| Crystal | Space group | Method | Remark | Energy of mixing from LiBiTi2O6 and LiBiHf2O6 in the R3 structure [meV/atom] |
|---|---|---|---|---|
| Bi1 Hf1 Li1 O6 Ti1 | No. 146 | SevenNet-l3i5 (machine-learned potential) | doubtful: the cell and its end members may not have kept one structure | 11.94 |